| formula | system | theory | remark | result |
|---|---|---|---|---|
| interstitial nitrogen impurity in an asymmetric Σ75 coincidence boundary of fcc copper, (3 -4 0)/(2 -11 10), 52.2° | site no. 12 of 90 in order of increasing energy from a machine-learning potential, 1.04 solutes per nm² | LAK + Landauer transport | the same calculation in r2SCAN missed its lab check on pure metals' clean boundaries | added area-specific resistance vs. the undoped boundary 0.149 fΩ m²; area-specific resistance 0.350 fΩ m²; 1 − T̄ (T̄ = mean electron transmission probability) 29.0 %; areal Landauer conductance 0.8279 ×10¹⁵ S/m² |
| interstitial F at the asymmetric 70° grain boundary (10 -6 -4 1)/(8 -6 -2 -9) in hcp Ru | site ranked 11 of 79 from the most stable by a learned potential, 0.99 solute atoms per nm² | PBEsol + Landauer transport | the same calculation in r2SCAN missed its lab check on pure metals' clean boundaries | added area-specific resistance vs. the undoped boundary 0.094 fΩ m²; area-specific resistance 0.857 fΩ m²; mean electron reflection probability for incidence from the (10 -6 -4 1) grain 54.6 %; mean electron reflection probability for incidence from the (8 -6 -2 -9) grain 60.1 %; areal Landauer conductance 0.6696 ×10¹⁵ S/m² |
| F at the Σ13 (510)[001] symmetric tilt grain boundary in bcc Mo | interstitial, 1.32 solute atoms per nm² | PBEsol + Landauer transport | the same calculation in r2SCAN missed its lab check on pure metals' clean boundaries; may not be converged | added area-specific resistance vs. the undoped boundary 0.23 fΩ m²; area-specific resistance 0.790 fΩ m²; 1 − T̄ (T̄ = mean electron transmission probability) 50.1 %; areal Landauer conductance 0.6344 ×10¹⁵ S/m² |
| interstitial N at the Σ5 (210)[001] symmetric tilt grain boundary in CsCl-type NiAl | 1.36 solute atoms per nm² | r2SCAN + Landauer transport | this method missed its lab check on pure metals' clean boundaries; may not be converged | added area-specific resistance vs. the undoped boundary 0.101 fΩ m²; area-specific resistance 0.918 fΩ m²; 1 − T̄ (T̄ = mean electron transmission probability) 48.3 %; areal Landauer conductance 0.5259 ×10¹⁵ S/m² |
| Σ3 (112) symmetric tilt grain boundary about the [1-10] axis in CsCl-type RuAl, with Mg substituting for Al | 4.59 solutes per nm² of boundary | PBEsol + Landauer transport | the same calculation in r2SCAN missed its lab check on pure metals' clean boundaries; may not be converged | added area-specific resistance vs. the undoped boundary 0.1 fΩ m²; area-specific resistance 0.722 fΩ m²; 1 − T̄ (T̄ = mean electron transmission probability) 49.7 %; areal Landauer conductance 0.6882 ×10¹⁵ S/m² |
| P at the Σ5 (310)[001] symmetric tilt grain boundary in fcc Rh | interstitial segregant, 4.38 atoms/nm² of boundary | r2SCAN + Landauer transport | this method missed its lab check on pure metals' clean boundaries; the solute changed the boundary's structure; may not be converged | added area-specific resistance vs. the undoped boundary 0.021 fΩ m²; area-specific resistance 0.546 fΩ m²; 1 − T̄ (T̄ = mean electron transmission probability) 56.3 %; areal Landauer conductance 1.032 ×10¹⁵ S/m² |
| Al replacing Ni at a (110) twin boundary in NiSi (MnP-type) | 2.94 solutes per nm² of boundary | PBEsol + Landauer transport | the same calculation in r2SCAN missed its lab check on pure metals' clean boundaries; the solute changed the boundary's structure; may not be converged | added area-specific resistance vs. the undoped boundary 0.080 fΩ m²; area-specific resistance 1.23 fΩ m²; 1 − T̄ (T̄ = mean electron transmission probability) 43.1 %; areal Landauer conductance 0.3508 ×10¹⁵ S/m² |
| interstitial C at the Σ11 (113)[1-10] symmetric tilt grain boundary in fluorite CoSi2 | 2.13 solutes per nm² of boundary | r2SCAN + Landauer transport | this method missed its lab check on pure metals' clean boundaries; may not be converged | added area-specific resistance vs. the undoped boundary 0.37 fΩ m²; area-specific resistance 2.35 fΩ m²; 1 − T̄ (T̄ = mean electron transmission probability) 65.4 %; areal Landauer conductance 0.2779 ×10¹⁵ S/m² |
| N at the Σ5 (210)[001] symmetric tilt grain boundary in fcc Ir | interstitial segregant, 3.03 atoms/nm² of boundary | PBEsol + Landauer transport | the same calculation in r2SCAN missed its lab check on pure metals' clean boundaries; the solute changed the boundary's structure | added area-specific resistance vs. the undoped boundary 0.167 fΩ m²; area-specific resistance 0.618 fΩ m²; 1 − T̄ (T̄ = mean electron transmission probability) 56.0 %; areal Landauer conductance 0.9069 ×10¹⁵ S/m² |
| symmetric (210)[001] tilt GB (Σ = 5) in L1_2-phase Al3Sc decorated with C interstitials | 2.68 solutes per nm² of boundary | r2SCAN + Landauer transport | this method missed its lab check on pure metals' clean boundaries | added area-specific resistance vs. the undoped boundary 0.9 fΩ m²; area-specific resistance 2.44 fΩ m²; 1 − T̄ (T̄ = mean electron transmission probability) 58.4 %; areal Landauer conductance 0.2396 ×10¹⁵ S/m² |